| crystal | space group | case | theory | remark | result |
|---|---|---|---|---|---|
| Y6W0.5Te0.5O12 | R-3, no. 148 | random mixed crystal | r2SCAN | - | ΔEf -3.5 eV atom⁻¹ |
| trigonal Ba3NiNb2O9 | P-3m1, no. 164 | neutral missing O atom, Wyckoff 6i, x = 0.17, y = 0.83, z = 0.67, oxygen-rich growth | r2SCAN+U | - | ΔEf 6.1 eV |
| jeremejevite (Al6(BO3)5F3) | - | (0001) slab, top layer BO3, then 3 Al, from the bulk band edges | HSE06 | - | ionisation energy 9.2 eV |
| rhombohedral In2S3 | R-3c, no. 167 | P replacing S, at the chemical potential limit most favorable to the defect | r2SCAN with HSE06 band edges | further charges may be stable | energy of formation for net charge +3 with the electron chemical potential at the VBM -1.98 eV; energy of formation for net charge +1 with the electron chemical potential at the VBM -0.02 eV; energy of formation for net charge -1 with the electron chemical potential at the VBM 2.52 eV |
| CaFeO3 | P21/c | (010) surface, ending in 2 O over Ca | r2SCAN | - | surface energy per unit area 1.0 J/m2 |
| monoclinic BiSbI6 | C2, no. 5 | - | r2SCAN+rVV10 | - | ΔEf -0.4 eV atom⁻¹ |
| monoclinic Cr3Te4 | C2/m, no. 12 | neutral missing Te atom, Wyckoff 4i, x = 0.12, y = 0, z = 0.45, tellurium-rich growth | r2SCAN+rVV10 | - | ΔEf 2.2 eV |
| paramelaconite (Cu4O3) | - | neutral missing Cu atom, 8d site (0, 0, 0.5), Cu-rich conditions | r2SCAN | - | ΔEf 1.1 eV |